First-principles data

Task: estimate the DFT (LDA) result for the (110) surface of rock salt PuTe (slab thickness = 8.7 Å).
Answer: calculated band gap 0.00 eV

Q: What does DFT-HSE06 give for Sc6Zr3SO2 [C2/m, No. 12]?
A: The formation energy per atom is -1.28 eV atom⁻¹.